When antipolar orthorhombic (Pbca) HfO2 with Ti on 6.25% of the cation sites (clamped to the polar phase's (111) plane at +3% biaxial strain, in its own lowest orientation, one quasi-random Hf30Ti2O64 cell) is calculated with r²SCAN+rVV10, the mean Bader charge of Ti is 2.35 e, the mean Bader charge of Hf is 2.73 e and the mean Bader charge of O is -1.36 e.

When P21/c ZrO2 with 6.25% of the cations replaced by Ti (εxx = εyy = -1% referred to the polar phase's (001) plane, this phase's own lowest-energy orientation, one SQS realization, Zr30Ti2O64) is calculated with r²SCAN+rVV10, the mean Bader charge of Ti is 2.35 e, the mean Bader charge of Zr is 2.68 e and the mean Bader charge of O is -1.33 e.

We ran r²SCAN+rVV10 on P21/c Hf0.5Zr0.5O2 with 6.25% of the cations replaced by Ti (εxx = εyy = 0% referred to the polar phase's (111) plane, this phase's own lowest-energy orientation, one SQS realization, Hf15Zr15Ti2O64) (remark: the monoclinic phase is strongly distorted) and found that its mean Bader charge of Ti is 2.36 e, its mean Bader charge of Hf is 2.73 e, its mean Bader charge of Zr is 2.69 e and its mean Bader charge of O is -1.34 e.